Simulation summary

r2SCAN meta-GGA predicts that Pb substituting for Y (site 2 of 2) in Y2MnSnO6 in R3 (1 in 8) has a computed widest gap near the Fermi level of 1.872 eV and a computed gap between filled and empty levels of 0.000 eV.
r2SCAN+SOC predicts that a (101)-oriented surface of Ca2Ag in I4/mcm, #140 (12.2 Å thin film) has a work function of 2.83 eV.
DFT (PBEsol) predicts that the point defect Hf_V in a sheet of V2CdBr6 (on 1 of 10 sublattice sites) has an electron affinity of 3.72 eV.
vdW-DF2 predicts that Cd substituting for Ag (next to 12 Ag) in Ag3Cu2 in P4/mmm (1 in 24) has a density of states within about 0.4 eV of the Fermi level of 0.279 states/eV per atom.
r2SCAN meta-GGA predicts that a (100)-oriented surface of ordered AgIn0.5Ga0.5SeTe in C2, #5 (15.6 Å thin film) has an ionization potential of 5.55 eV.
DFT-LDA gives a (10-10)-oriented surface of TiTaAl in P6_3/mmc, #194 (15.8 Å thin film) (remark: doubtful: it includes the strain energy of another functional's geometry) a surface energy of 2.78 J/m².
SOGGA gives ScHfPt6 in P4/mmm, #123 a density of states within about 0.4 eV of the Fermi level of 0.453 states/eV per atom.
DFT (PBEsol) gives the neutral point defect Hf_Ni in Hf4NiAl in I422, #97 (24-atom cell, chemical potentials of the pure elements) a formation energy of 1.90 eV.
HSE06 hybrid DFT gives the neutral point defect V_Sn in Pb3SnS4 in P2_1/m, #11 (32-atom cell, chemical potentials of the pure elements) a formation energy of 1.27 eV.
r2SCAN meta-GGA predicts that Zn substituting for Fe in FeMnAl2 in P4/mmm (1 in 8) (remark: doubtful) has a lattice constant a of 2.926 Å, a lattice constant c of 6.134 Å, a mean distance from the doped site to its 8 nearest neighbours of 2.608 Å and a change in volume per atom of 5.442 %.
HSE12s gives Zr4AsS5 in C2/m, #12 a density of states within about 0.4 eV of the Fermi level of 0.353 states/eV per atom.
DFT (PBEsol) predicts that a (110)-oriented surface of YHfCu4 in P4/mmm, #123 (9.4 Å thin film) has a work function of 3.85 eV.
DFT (PBEsol) gives the neutral point defect In_Ag (site 3 of 6) in Ag15InSn4 in P4/mmm, #123 (40-atom cell, chemical potentials of the pure elements) (remark: doubtful) a formation energy of 0.20 eV.
Hartree-Fock predicts that ZnSiSb2 in I-42d has a computed widest gap near the Fermi level of 6.310 eV and a computed gap between filled and empty levels of 6.310 eV.
WC predicts that a film with its surfaces parallel to the (11-20) planes of BaAlSnH (slab thickness of about 11 Å, indexed in the ordered cell, H atoms nearest the surface replaced with Cl) has an electron affinity of 3.52 eV.
r2SCAN meta-GGA gives the point defect Si_C in orthorhombic dimolybdenum carbide (on 1 of 8 sublattice sites) a lattice constant a of 4.769 Å, a lattice constant b of 6.103 Å, a lattice constant c of 5.343 Å, a mean distance from the doped site to its 6 nearest neighbours of 2.336 Å and a change in volume per atom of 4.096 %.
r2SCAN meta-GGA predicts that a (100)-oriented surface of CdSn2Te3 in I4/mmm, #139 (4.4 Å thin film) has a surface energy of 0.14 J/m².
HSE06 hybrid DFT predicts that P substituting for Te (4-fold site) in Zr4BTe4 in C2/m (1 in 12) has a substitution energy of 0.67 eV.
r2SCAN meta-GGA gives CuSbSF2 in Cmcm, #63 a hole mass (harmonic mean over directions) of 2.602 m_e.
BEEF-vdW predicts that Sc5IrZn4 in P4/mmm, #123 has a density of states within about 0.2 eV of the Fermi level of 0.850 states/eV per atom.
PET-OMat-S (machine-learned potential) gives Y2Cr3Al in R-3m, #166 a volume of 18.6 Å³ per atom.
HSE06 hybrid DFT predicts that a neutral N vacancy (site 4 of 7) in Y2Sc4InN7 in Imm2 (28-atom cell) has a computed widest gap near the Fermi level of 0.744 eV and a computed gap between filled and empty levels of 0.000 eV.
N12-SX predicts that SrPdPt2O6 in Cmmm, #65 has a computed widest gap near the Fermi level of 1.706 eV and a computed gap between filled and empty levels of 1.706 eV.
Stillinger-Weber (force field) gives ordered HgSe0.2Te0.8 in I-4, #82 a shear modulus (Hill average) of 15.12 GPa, a Young's modulus (Hill average) of 40.69 GPa, an elastic constant C11 of 61.60 GPa, an elastic constant C12 of 33.88 GPa, an elastic constant C13 of 36.47 GPa and an elastic constant C33 of 59.08 GPa.
WC predicts that Sc3NiC4 in Immm, #71 has a density of states within about 0.2 eV of the Fermi level of 0.294 states/eV per atom.
r2SCAN meta-GGA gives the neutral point defect Cu_Ni (site 2 of 4) in RhNi4CuAl6 in Amm2, #38 (24-atom cell, chemical potentials of the pure elements) a formation energy of 0.84 eV.
r2SCAN+SOC predicts that the neutral point defect V_Rh in Ca6RhPt in P-31c, #163 (32-atom cell, chemical potentials of the pure elements) (remark: doubtful: it includes the strain energy of another functional's geometry) has a formation energy of 0.99 eV.
BEEF-vdW gives Co4PdNi in P-6m2, #187 (remark: doubtful: it includes the strain energy of another functional's geometry) a formation energy of 0.08 eV per atom.
DFT (PBEsol) predicts that BeAg2SnTeS3 in P1 has a mean electron effective mass of 0.12 electron masses.
r2SCAN+rVV10 predicts that IrNi2CuAl4 in Pmm2, #25 has a density of states within about 0.4 eV of the Fermi level of 0.318 states/eV per atom.
HSE06 hybrid DFT gives the (010) surface of K2HOBr in P21/m (4.2 Å film) an electron affinity of 1.40 eV.
HSE06 hybrid DFT gives the point defect Bi_Sb (site 1 of 2) in Sc8SnSb5 in I-4, #82 (on 1 of 10 sublattice sites) a substitution energy of 0.64 eV.